| crystal | system | theory | remark | 1σ scatter in the initial-state O 1s XPS binding-energy shift among 29 sites, each averaged over the O within 4 Å of the defect, relative to the same atoms without it [eV] |
|---|---|---|---|---|
| a-In-Zn-O (cation ratio In:Zn = 1:1) | interstitial H (charge -1) | DFT (r2SCAN) | not checked against measurements; a learned potential made the glass; with the core hole its sign may differ; some sites may ionize in a larger cell; some sites aren't minima in HSE06; some sites include a lasting rearrangement of the glass; most sites probably have a lower form | 0.09 |
| amorphous In-Ga-Zn-O (In:Ga:Zn = 1:1:2) | O vacancy holding one H (charge -1; with two electrons trapped on metals) | DFT (r2SCAN) | not checked against measurements; a learned potential made the glass; with the core hole its sign may differ; most sites may ionize in a larger cell; some sites include a lasting rearrangement of the glass; most sites are probably less stable than at charge +1 | 0.10 |